First-principles data

crystal  symmetry  functional  powder d_eff in the static limit [pm/V]  zero-frequency NLO coefficient d for co-polarized fields, maximized over direction [pm/V]
LiZnVO4  Pc  r2SCAN, static, by perturbation theory  3.26  5.26
CsLiMoO4  #8  r2SCAN, static, by perturbation theory  1.30  1.92